DFT results

* Ba1 In6 Sn1 in P4/mmm: DFT-r2SCAN shear modulus of elasticity 13 GPa, elastic modulus (E) 34 GPa
* Ga4 Lu1 Ni1 in Cmcm, (112) surface: RPBE E_ads(O) from RPBE -0.78 eV, ΔE_ads(CO) at the RPBE level -1.40 eV, DFT-RPBE adsorption energy of atomic oxygen minus that of CO 0.62 eV
* As1 Ca2 I1 in R-3m: DFT-HSE06 computed energy gap 2.3 eV
* S6 Sb3 Te1 in P21/m: r2SCAN+rVV10 ΔEf -0.1 eV per atom
* Ba7 Cu24 O32 Zr1 in P1: DFT-PBEsol (remark: the magnetic order is undecided) largest atomic magnetic moment 0.34 Bohr magnetons, spontaneous magnetization 0.02 T, absolute DOS spin polarization at EF 13 %
* K1 Pr1 Te2 in R-3m, (10-11) surface: r2SCAN+rVV10 surface energy σ 0.6 J m-2
* CaCuIn5 in P4/mmm: DFT-r2SCAN average energy of a set of vacancies 0.52 eV
* Ba1 Mg2 Sb2 in P-3m1: DFT-r2SCAN magnetic moment per atom 0.0 μB per atom
* Bi1 Sb1 Sn1 Zn1 in R3m: r2SCAN+rVV10 computed energy gap 0.0 eV
* Fe4 Si4 Zr3 in Immm, (121) surface: DFT-r2SCAN oxygen adsorption energy calculated with the r²SCAN functional -1.93 eV, nitrogen adsorption energy calculated with the r²SCAN functional -1.40 eV, E_ads(N) − E_ads(O) (r2SCAN) 0.531 eV
* RuPt15Si8 in F-43m: DFT-PBEsol magnetic moment per atom 0.0 μB per atom
* BaMnO3 in Pm-3m: r2SCAN+U ΔEf -2.4 eV per atom